Computed values

Q: What does r²SCAN+rVV10 give for Fe_2 on α-cristobalite SiO2(101) with 4.9 F/nm² (lowest-energy flat-lying configuration) (remark: the flat form isn't level)?
A: The smallest Fe-Fe separation within the cluster is 2.17 Å, the min. distance to a surface fluorine atom is 2.08 Å, the total Bader charge of the cluster is 0.79 e, the net Hirshfeld spin moment of the cluster is 6.0 Bohr magnetons and the binding energy of the cluster to the surface, relative to the free cluster in the same frozen geometry (positive if bound) is 0.85 eV.

Task: estimate the r²SCAN+rVV10 result for a 4-atom Fe cluster on bare TiC(100) (lowest flat-lying form).
Answer: smallest Fe-Fe separation within the cluster 2.35 Å, min. distance to a surface carbon atom 1.84 Å, total Bader charge of the cluster 0.73 e, net Hirshfeld spin moment of the cluster 11.6 Bohr magnetons and binding energy of the cluster to the surface, relative to the free cluster in the same frozen geometry (positive if bound) 8.75 eV

Task: estimate the r²SCAN+rVV10 result for Fe3 cluster on freestanding monolayer MoS2 with one in 16 top S atoms missing (most stable isomer not lying flat on the surface).
Answer: smallest Fe-Fe separation within the cluster 2.19 Å, min. distance to a surface sulfur atom 2.29 Å, total Bader charge of the cluster 0.76 e, net Hirshfeld spin moment of the cluster 9.0 Bohr magnetons and binding energy of the cluster to the surface, relative to the free cluster in the same frozen geometry (positive if bound) 5.11 eV

Task: estimate the r²SCAN+rVV10 result for a 6-atom Fe cluster on bare rutile TiO2(110) (lowest heaped or upright form) (remark: depends on the slab's thickness).
Answer: smallest Fe-Fe separation within the cluster 2.31 Å, min. distance to a surface oxygen atom 1.98 Å, total Bader charge of the cluster 2.25 e, net Hirshfeld spin moment of the cluster 18.2 Bohr magnetons and binding energy of the cluster to the surface, relative to the free cluster in the same frozen geometry (positive if bound) 7.88 eV